First-principles data

| formula | system | theory | ¹⁷O isotropic hyperfine coupling constant [MHz] | A_dip(¹⁷O) (A∥ = A_iso + 2A_dip) [MHz] | ¹⁷O quadrupole coupling constant [MHz] | Voronoi atomic spin population ρ [electrons] |
|---|---|---|---|---|---|---|
| monoclinic HfO2 | C_O-Nb_Hf pair, charge -2, spin 1/2, on the O site with 4 Hf at a mean 2.20 Å, about C1 symmetry, nucleus: O with 3 Hf at 2.12 to 2.22 Å and 1 Nb at 2.22 Å, 2.22 Å from the atom with the most spin | DD-PBE0 on HSE06 geometries | -3.12 | -3.88 | -0.89 | 0.035 |